* wurtzite GaN [P63mc], Cd on Ga's site next to Zn on Ga's site, charge -1, spin 1/2, about C1 symmetry, nucleus: N with 3 Ga at 1.92 to 1.93 Å and 1 Zn at 2.02 Å, 3.07 Å from the atom with the most spin: DD-PBE0 on HSE06 geometries (remark: the sign means little, as η is near 1) quadrupole coupling eQVzz/h of ¹⁴N -0.32 MHz